| Compound | Symmetry | System | Theory | Remark | Highest Γ-point phonon frequency [1/cm] |
|---|---|---|---|---|---|
| Mn₃Co | Pm-3m | - | PET-OMat-S (machine-learned potential) | without LO-TO splitting | 258 |
| FeIr₇ | Fm-3m | pressurized to 10 GPa | HSE06 hybrid DFT | not the ground state; without LO-TO splitting | 232 |